Ru$_{11}$Si$_5$ in Pm-3m by DFT-HSE06 => density of states within about 0.4 eV of the Fermi energy 0.260 states/eV per atom, DOS spin polarization near E$_F$ 9.32 %, largest single-site spin moment (m$_{max}$) 1.291 Bohr magnetons
AlTiTaO6 in P42nm by DFT-r2SCAN => atomic volume 10.3 Å³ per atom